Computed values

isolated neutral Ba–Ta diatomic system, ΔE = E<sub>pair</sub> − ΣE_atom, lowest electronic state identified by scalar-relativistic r2SCAN (remark: not checked against measurements; lacks spin-orbit coupling, which matters here) -> interaction energy ΔE<sub>int</sub> at 1.2 Å 132.8 eV, interaction energy ΔE<sub>int</sub> at 1.3 Å 88.26 eV, interaction energy ΔE<sub>int</sub> at 1.4 Å 58.09 eV, interaction energy ΔE<sub>int</sub> at 1.5 Å 38.28 eV, interaction energy ΔE<sub>int</sub> at 1.6 Å 24.94 eV, interaction energy ΔE<sub>int</sub> at 1.8 Å 9.815 eV